formula; case; theory; remark; reaction barrier measured from the free molecule and the empty glass [eV]
glassy Si3N4; reaction Si-N + NH3 → Si-NH2 + H-N of one molecule with one Si-N bond, avg. over 3 typical bond sites; rev-vdW-DF2 on r2SCAN+rVV10 geometries; "barely checked against measurements; a learned potential made the glass; probably about 0.2 eV too low, to judge by coupled cluster on molecules; many such bonds gave no path; at some sites the attacked bond doesn't fully break; at some sites a higher saddle may lie on the way"; 2.72